With PET-OMat-S (machine-learned potential), we obtain for a Hf₂N₄TiZr(010) slab (space group C2/m, no. 12) (4.7 Å film) a surface formation energy of 2.49 J m-2. Calculations on GaB3Sb2P2 (space group Cmm2) with MS2 yield a volume of 16.7 Å³ per atom.